Within r2SCAN+rVV10, Cu₃GaTe₄ in R3m is found to have a wavelength of the reflectance dip of 550 nm and a R_min at the reflectivity dip of 16 %. Within r2SCAN+U, MgNiO₃ in R3̄ is found to have a mean Bader basin volume V_Bader of Mg of 4.6 Å3, a mean Bader basin volume V_Bader of Ni of 6.7 Å3 and a mean Bader basin volume V_Bader of O of 11.7 Å3. Co₇Al₃ in C2/m was studied in r2SCAN, where its electronic density of states at the Fermi level N(E_F) equals 0.51 per eV per atom. Rh₂TaSn in I4/mmm was studied in r2SCAN, where its unscreened free-carrier plasma energy ħω_p equals 3.71 eV, its lowest plasmon frequency equals 15.75 eV, its solar absorptivity of the opaque material equals 48 %, its luminous transmittance T_lum for a 10 nm thin film equals 21 %, its width of the photon-energy range with hyperbolic dispersion equals 0.00 eV and its absorptive part ε_2 of the interband dielectric function averaged from 800 to 2500 nm equals 26. Within r2SCAN, KIO₂F₂ in Pca2₁ is found to have an electron occupation of the 3p subshell per potassium atom of 6.0, a VBM-referenced center of mass of the occupied K 3p partial DOS of -10.63 eV, an electron occupation of the 5p subshell per iodine atom of 2.1, a VBM-referenced center of mass of the occupied I 5p partial DOS of -4.81 eV, an electron occupation of the 2p subshell per oxygen atom of 4.9 and a VBM-referenced center of mass of the occupied O 2p partial DOS of -1.67 eV. Within HSE06, Li₃AcP₂ in P3̄m1 is found to have a calculated minimum direct band gap of 1.56 eV, a calculated band gap in the presence of spin-orbit coupling of 1.24 eV and a calculated lowest direct energy gap with spin–orbit effects of 1.46 eV. Within r2SCAN, MgAu14Ga in P4/mmm is found to have a Fermi-level DOS projected onto Au 5d orbitals (per eV per Au atom) of 0.11, a Fermi-level DOS projected onto Ga 4s orbitals (per eV per Ga atom) of 0.15 and a Fermi-level DOS projected onto Ga 4p orbitals (per eV per Ga atom) of 0.54. Within r2SCAN+rVV10, Cs₂IrCl₄F₂ in C2/m is found to have a calculated bandgap energy of 0.35 eV.